{"formula": "Ti7In2SnB6N2", "sg": "P3m1", "xc": "DFT (r2SCAN)", "enthalpy of formation [eV atom⁻¹]": -1.1}
{"formula": "La6InAl3Se14", "sg": "P3", "xc": "DFT (r2SCAN)", "enthalpy of formation [eV atom⁻¹]": -1.8}
{"formula": "Mo3Sb5Te2", "sg": "I4/mmm", "xc": "r2SCAN+rVV10", "enthalpy of formation [eV atom⁻¹]": -0.2}
{"formula": "W3Tc7CoSi5", "sg": "R3m", "xc": "DFT (r2SCAN)", "enthalpy of formation [eV atom⁻¹]": -0.3}
{"formula": "Hf18C14Bi6NI", "sg": "P31m", "xc": "DFT (r2SCAN)", "enthalpy of formation [eV atom⁻¹]": -0.9}
{"formula": "AlW3N6", "sg": "P6_3/mcm", "xc": "DFT (r2SCAN)", "enthalpy of formation [eV atom⁻¹]": -0.5}
{"formula": "BaMg2Bi2", "sg": "P-3m1", "xc": "r2SCAN+rVV10", "enthalpy of formation [eV atom⁻¹]": -0.8}
{"formula": "Co15Pt5Cu3Ge", "sg": "P-3m1", "xc": "DFT (r2SCAN)", "enthalpy of formation [eV atom⁻¹]": -0.1}
{"formula": "PaSiSe", "sg": "P4/nmm", "xc": "DFT (r2SCAN)", "enthalpy of formation [eV atom⁻¹]": -1.1}
{"formula": "MgMo2Si2", "sg": "P4/mbm", "xc": "DFT (r2SCAN)", "enthalpy of formation [eV atom⁻¹]": -0.3}
{"formula": "ordered Mg0.5Zn0.5O", "sg": "I4_1/amd", "xc": "DFT (r2SCAN)", "enthalpy of formation [eV atom⁻¹]": -2.3}
{"formula": "Mg3Al2O6", "sg": "R-3m", "xc": "DFT (r2SCAN)", "enthalpy of formation [eV atom⁻¹]": -3.1}